formula, symmetry, case, theory, remark, result
beta-Si3N4, P63/m, Al on Si's site next to B on Si's site, DFT-HSE06, the host may rearrange around Al_Si–B_Si(+1), binding energy (positive if they attract) (Fermi level at the valence band's top) 1.03 eV
monoclinic HfO2, P21/c, Mg on Hf's site next to W on Hf's site, PBE0, the host may rearrange around Mg_Hf–W_Hf(+2), binding energy (positive if they attract) (Mg_Hf(0) + W_Hf(+2) → Mg_Hf–W_Hf(+2)) 0.32 eV